| crystal | symmetry | functional | absorption of a small sphere in water (400 to 700 nm) [μm²/μm³] | absorption of a small sphere in water (700 to 1350 nm) [μm²/μm³] |
|---|---|---|---|---|
| Zr-Cu-Zn compound ZrCu3Zn9 | C2/m | r2SCAN meta-GGA | 15 | 4.2 |